With r²SCAN+rVV10, we obtain for trigonal Zr3Se4Te2 [P-3m1] a unit cell dimension a of 3.852 angstrom, a cell length c of 19.20 angstrom, a ρ_calc of 5.686 g/cm^3 and a mean nearest-neighbour distance of 2.737 angstrom.
With r2SCAN meta-GGA, we obtain for orthorhombic ordered Ga0.125Al0.875N [Cmmm] a unit cell dimension a of 5.742 angstrom, a b of 16.24 angstrom, a cell length c of 2.871 angstrom, a ρ_calc of 4.598 g/cm^3, a mean nearest-neighbour distance of 2.011 angstrom and a d_min(Al–first shell) of 1.997 angstrom.